According to DFT-r2SCAN, Nd3Si2O8Cl (C2/c, No. 15) has a shear modulus G of 52.8 GPa, a Young modulus of 138 GPa, a Poisson's coefficient ν of 0.31, a calculated density of 5.49 g/cm^3, a bulk modulus B of 115 GPa and a universal elastic anisotropy index of 0.24.
At the r2SCAN shifted to the HSE06 gap level, Ba2LaPaO6 (P21/c) shows a direct absorption edge (α = 1 μm⁻¹) of 6.10 eV, a calculated onset energy in excess of the band gap Eg of 0.80 eV, a direct absorption edge (α = 10 μm⁻¹) of 6.43 eV, an α at 589 nm (direct transitions only) of 0.00 per μm and an ideal solar cell efficiency for a 0.5 μm thick absorber with direct absorption only of 0.0 %.